Calculated properties

At the DFT-PBEsol level, As2Ba4BrH (space group R-3m, no. 166) (+3% isotropic strain within the (0001) plane) shows a static εr of 20.3.
At the DFT-r2SCAN level, LaNaNbO6Sc (space group R3, no. 146) shows a static εr of 17.5.
At the DFT-PBEsol level, BeSe2Te3Zn4 (space group Cm, no. 8) (at a pressure of 1 GPa) (remark: doubtful) shows a static εr of 10.5.
According to DFT-r2SCAN, Li4CuNBrCl (space group Imm2) (+0.5% biaxial strain in the (010) plane) has a static εr of 9.0.
At the DFT-r2SCAN level, AcCsSe2 (space group P6_3/mmc, no. 194) shows a static εr of 10.8.
According to DFT-PBEsol, LaNaOTe (space group P4/nmm, no. 129) has a static εr of 17.0.
According to DFT-PBEsol, SrSiAs2 (space group I-42d) (remark: doubtful) has a static εr of 19.1.
At the DFT-PBEsol level, CN4Si2 (space group Aea2, no. 41) shows a static εr of 6.6.